Simulation summary

Formula; Space group; System; Method; Result
RbKZn3Te4; Ima2; -; r²SCAN+rVV10; "G-modulus 11 GPa; Young modulus 28 GPa"
chromium(III) tantalate (CrTaO4); P2/c, No. 13; -; DFT (r2SCAN); "mass per unit volume 7.71 g/cc; decomposition energy (negative if stable) -20 meV per atom; energy of cohesion 6.64 eV per atom"
Mn2LaSr3AgO9; P321, No. 150; temperature: 300; Boltzmann equation in PET-OMat, on a structure that the potential relaxed and DFT didn't; "relative coherence contribution to the lattice thermal conductivity at 300 K (BTE, machine-learned potential) 42.18 %; four-phonon scattering fraction for heat-carrying phonons at 300 K (BTE, MLIP) 8.8 %; phonon mean-free-path at a normalised accumulated thermal conductivity of 0.5 at 300 K (Peierls–Boltzmann equation, ML interatomic potential) 5.2 nm; lattice thermal conductivity along the a axis at 300 K from the Boltzmann transport equation with a machine learning interatomic potential 0.94 W/m-K; b-axis lattice thermal conductivity at 300 K (machine-learned interatomic potential, phonon BTE) 0.94 W/m-K; c-axis lattice thermal conductivity at 300 K from the Boltzmann transport equation with a machine-learned potential 1.77 W/m-K"
LaAg8Al4; I4/mcm; -; DFT (PBEsol); "mass per unit volume 7.69 g/cc; decomposition energy (negative if stable) 38 meV per atom; density of states at the Fermi energy 0.45 per eV per atom"